{"formula": "Li diffusion along the Σ11 (113)[1-10] symmetric tilt grain boundary in fcc Rh", "xc": "PBEsol", "remark": "the same calculation in r2SCAN missed its lab check", "relative energy of substitutional Li, referenced to the most stable Li state there [eV]": 0.00, "substitutional lithium–rhodium vacancy pair energy relative to the most stable lithium state there [eV]": 1.51, "energy of the Li interstitial/interstitialcy relative to the lowest-energy Li configuration there [eV]": 1.46}